First-principles data

HSE06 on r²SCAN geometries run on low-density a-InGaZnO4 (ρ = 5.24 g/cm³), O atom (bonded to 2 In and 1 Ga; 3.67 Å from the defect) at an O vacancy holding one H (charge +1; as H on metal; the missing O was bonded to 1 Ga and 2 Zn; nearest metals Ga at 1.6 Å, Zn at 2.0 Å, Zn at 2.1 Å, Zn at 3.4 Å and Ga at 3.6 Å) (remark: such values missed their lab check; a learned potential made the glass) finished: electric quadrupole coupling constant C_Q of the O-17 nucleus = 4.26 MHz